Simulation summary

## CaSn₂O₅ (P-1, #2)
DFT-r2SCAN results
B_0: 148 GPa

## BaRuP (P4/nmm, #129)
r2SCAN+rVV10 results
B_0: 41 GPa